First-principles data

r2SCAN with HSE06 band edges gives Nb on Ta's site in Li4Ta3NbO12 [R3] (site 3a at 0 0 0.39) a trap level E_t − E_v (0/-1) of 4.55 eV and a trap depth E_c − E_t (0/-1) of 0.63 eV.

DD-RSH-CAM predicts that a native N interstitial (N_i) in Ba2N3V [Cmce] has a trap level E_t − E_v (+2/+1) of 0.45 eV, a trap depth E_c − E_t (+2/+1) of 2.39 eV, a trap level E_t − E_v (+1/0) of 0.91 eV, a trap depth E_c − E_t (+1/0) of 1.93 eV, a trap level E_t − E_v (0/-1) of 2.10 eV and a trap depth E_c − E_t (0/-1) of 0.75 eV.

DD-RSH-CAM gives antisite Ge on the Hf sublattice (Ge_Hf) in scheelite GeHfO4 a trap level E_t − E_v (+4/+2) of 1.92 eV, a trap depth E_c − E_t (+4/+2) of 5.71 eV, a trap level E_t − E_v (+2/0) of 2.01 eV, a trap depth E_c − E_t (+2/0) of 5.62 eV, a trap level E_t − E_v (0/-2) of 4.48 eV and a trap depth E_c − E_t (0/-2) of 3.15 eV.

HSE06 gives Si on N's site in Sr3P6O6N8 [P-3] (site 6g at 0.03 0.33 0.39) a trap level E_t − E_v (+3/+2) of 0.54 eV, a trap depth E_c − E_t (+3/+2) of 5.47 eV, a trap level E_t − E_v (+2/+1) of 0.94 eV, a trap depth E_c − E_t (+2/+1) of 5.07 eV, a trap level E_t − E_v (+1/0) of 2.75 eV and a trap depth E_c − E_t (+1/0) of 3.26 eV.

HSE06 gives a Br-on-Se substitution (Br_Se) in NaSe2Sm [R-3m] (remark: 4f levels left out) a trap level E_t − E_v (+1/0) of 2.50 eV and a trap depth E_c − E_t (+1/0) of 0.04 eV.

r2SCAN gives the complex formed by a F-on-O substitution and a missing Sn atom (F_O–V_Sn) in rutile O2Sn (remark: F_O–v_Sn(+2) can rearrange into a lower defect; the host may rearrange around F_O–v_Sn(+2); a lower state of F_O–v_Sn(+2) may be missing; the host may rearrange around F_O–v_Sn(+1); F_O–v_Sn can rearrange into a lower defect) a trap level E_t − E_v (+2/+1) of 0.12 eV.

r2SCAN with HSE06 band edges gives a N-on-Se substitution (N_Se) in AlCuSSe [I2_12_12_1] (remark: further charges may be stable) a trap level E_t − E_v (0/-1) of 0.59 eV and a trap depth E_c − E_t (0/-1) of 2.03 eV.

r2SCAN gives the complex formed by a Mg-on-Hf substitution and a Si-on-Hf substitution (Mg_Hf–Si_Hf) in ferroelectric orthorhombic HfO2 (remark: some electrons of Mg_Hf–Si_Hf(-4) may be the host's own; Mg_Hf–Si_Hf(-4) may not be converged) a trap level E_t − E_v (-3/-4) of 4.78 eV.